Ga12Zn3Ag (C2/m, #12)
functional: DFT (r2SCAN)
states at the Fermi level per eV per atom of its element (Ag 4d): 0.068
states at the Fermi level per eV per atom of its element (Zn 3d): 0.012
states at the Fermi level per eV per atom of its element (Ga 4s): 0.091
states at the Fermi level per eV per atom of its element (Ga 4p): 0.29

BiSrBa2O6 (P-31c, #163)
functional: DFT (r2SCAN)
states at the Fermi level per eV per atom of its element (Ba 5d): 0.044
states at the Fermi level per eV per atom of its element (Sr 4d): 0.10
states at the Fermi level per eV per atom of its element (Bi 6s): 0.002
states at the Fermi level per eV per atom of its element (Bi 6p): 0.004
states at the Fermi level per eV per atom of its element (O 2p): 1.04

Rh3Sr3Si2 (Pnma, #62)
functional: DFT (r2SCAN)
states at the Fermi level per eV per atom of its element (Sr 4d): 0.31
states at the Fermi level per eV per atom of its element (Rh 4d): 0.50
states at the Fermi level per eV per atom of its element (Si 3p): 0.56

Cr3MoN (Pm-3m, #221)
functional: DFT (r2SCAN)
states at the Fermi level per eV per atom of its element (Mo 4d): 0.64
states at the Fermi level per eV per atom of its element (Cr 3d): 0.50
states at the Fermi level per eV per atom of its element (N 2p): 0.063

Fe6La2SrSi6 (I4/mmm, #139)
functional: DFT (r2SCAN)
states at the Fermi level per eV per atom of its element (Sr 4d): 0.24
states at the Fermi level per eV per atom of its element (La 5d): 0.41
states at the Fermi level per eV per atom of its element (La 4f): 0.061
states at the Fermi level per eV per atom of its element (Fe 3d): 0.75
states at the Fermi level per eV per atom of its element (Si 3p): 0.15

Zn7Mg2 (R-3m, #166)
functional: DFT (r2SCAN)
states at the Fermi level per eV per atom of its element (Zn 3d): 0.006

Y2Sc2Ge2O (I4/mmm)
functional: DFT (r2SCAN)
states at the Fermi level per eV per atom of its element (Y 4d): 0.45
states at the Fermi level per eV per atom of its element (Sc 3d): 0.57
states at the Fermi level per eV per atom of its element (Ge 4s): 0.005
states at the Fermi level per eV per atom of its element (Ge 4p): 0.14
states at the Fermi level per eV per atom of its element (O 2p): 0.032

Au3TiMg2 (P4/mmm, #123)
functional: DFT (r2SCAN)
states at the Fermi level per eV per atom of its element (Ti 3d): 1.35
states at the Fermi level per eV per atom of its element (Au 5d): 0.073

GdY2Mg3Pd2Ag (Amm2)
functional: DFT (r2SCAN)
states at the Fermi level per eV per atom of its element (Gd 5d): 1.22
states at the Fermi level per eV per atom of its element (Gd 4f): 0.059
states at the Fermi level per eV per atom of its element (Y 4d): 1.23
states at the Fermi level per eV per atom of its element (Pd 4d): 0.12
states at the Fermi level per eV per atom of its element (Ag 4d): 0.043

RuGe (Pm-3m)
functional: DFT (r2SCAN)
states at the Fermi level per eV per atom of its element (Ru 4d): 0.20
states at the Fermi level per eV per atom of its element (Ge 4s): 0.055
states at the Fermi level per eV per atom of its element (Ge 4p): 0.077

Pd2Cu2Ag7 (C2/m)
functional: DFT (r2SCAN)
states at the Fermi level per eV per atom of its element (Pd 4d): 0.25
states at the Fermi level per eV per atom of its element (Cu 3d): 0.10
states at the Fermi level per eV per atom of its element (Ag 4d): 0.043

Ga3Ir2RhMg3 (P-62m, #189)
functional: DFT (r2SCAN)
states at the Fermi level per eV per atom of its element (Rh 4d): 0.41
states at the Fermi level per eV per atom of its element (Ir 5d): 0.41
states at the Fermi level per eV per atom of its element (Ga 4s): 0.075
states at the Fermi level per eV per atom of its element (Ga 4p): 0.44

IrAcSbO (P4/nmm, #129)
functional: DFT (r2SCAN)
states at the Fermi level per eV per atom of its element (Ac 6d): 0.18
states at the Fermi level per eV per atom of its element (Ac 5f): 0.088
states at the Fermi level per eV per atom of its element (Ir 5d): 0.42
states at the Fermi level per eV per atom of its element (Sb 5s): 0.010
states at the Fermi level per eV per atom of its element (Sb 5p): 0.37
states at the Fermi level per eV per atom of its element (O 2p): 0.043

Cr2MoF8 (C2/m)
functional: r2SCAN+U
states at the Fermi level per eV per atom of its element (Cr 3d): 0.41
states at the Fermi level per eV per atom of its element (Mo 4d): 0.007
states at the Fermi level per eV per atom of its element (F 2p): 0.019

HgGeSe (P21/m)
functional: r2SCAN+rVV10
states at the Fermi level per eV per atom of its element (Hg 5d): 0.004
states at the Fermi level per eV per atom of its element (Ge 4s): 0.009
states at the Fermi level per eV per atom of its element (Ge 4p): 0.033
states at the Fermi level per eV per atom of its element (Se 4p): 0.025

Ga2ZnRu2 (P4/mbm, #127)
functional: DFT (r2SCAN)
states at the Fermi level per eV per atom of its element (Ru 4d): 0.24
states at the Fermi level per eV per atom of its element (Zn 3d): 0.007
states at the Fermi level per eV per atom of its element (Ga 4s): 0.002
states at the Fermi level per eV per atom of its element (Ga 4p): 0.030

Sc3MgGa (Cmcm)
functional: DFT (r2SCAN)
states at the Fermi level per eV per atom of its element (Sc 3d): 0.91
states at the Fermi level per eV per atom of its element (Ga 4s): 0.006
states at the Fermi level per eV per atom of its element (Ga 4p): 0.16

RhNiTe4 (P2/m, #10)
functional: r2SCAN+rVV10
states at the Fermi level per eV per atom of its element (Ni 3d): 0.24
states at the Fermi level per eV per atom of its element (Rh 4d): 0.18
states at the Fermi level per eV per atom of its element (Te 5s): 0.012
states at the Fermi level per eV per atom of its element (Te 5p): 0.34

TaCrTe4 (C2/m, #12)
functional: r2SCAN+rVV10
states at the Fermi level per eV per atom of its element (Cr 3d): 0.086
states at the Fermi level per eV per atom of its element (Ta 5d): 0.27
states at the Fermi level per eV per atom of its element (Te 5s): 0.002
states at the Fermi level per eV per atom of its element (Te 5p): 0.093

ordered MgIn0.5Ga0.5 (P4/mmm, #123)
functional: DFT (r2SCAN)
states at the Fermi level per eV per atom of its element (In 5s): 0.086
states at the Fermi level per eV per atom of its element (In 5p): 0.40
states at the Fermi level per eV per atom of its element (Ga 4s): 0.090
states at the Fermi level per eV per atom of its element (Ga 4p): 0.42

ZnLiK2F6 (Fm-3m, #225)
functional: DFT (r2SCAN)
states at the Fermi level per eV per atom of its element (Zn 3d): 1.03
states at the Fermi level per eV per atom of its element (F 2p): 0.54

In4Pd15Mg (P4/mmm, #123)
functional: DFT (r2SCAN)
states at the Fermi level per eV per atom of its element (Pd 4d): 0.79
states at the Fermi level per eV per atom of its element (In 5s): 0.20
states at the Fermi level per eV per atom of its element (In 5p): 0.16

Bi5Au2Ba4 (P2/m, #10)
functional: r2SCAN+rVV10
states at the Fermi level per eV per atom of its element (Ba 5d): 0.26
states at the Fermi level per eV per atom of its element (Au 5d): 0.058
states at the Fermi level per eV per atom of its element (Bi 6s): 0.025
states at the Fermi level per eV per atom of its element (Bi 6p): 0.37

Ag3Ca6Si5 (Cm, #8)
functional: DFT (r2SCAN)
states at the Fermi level per eV per atom of its element (Ca 3d): 0.33
states at the Fermi level per eV per atom of its element (Ag 4d): 0.055
states at the Fermi level per eV per atom of its element (Si 3p): 0.39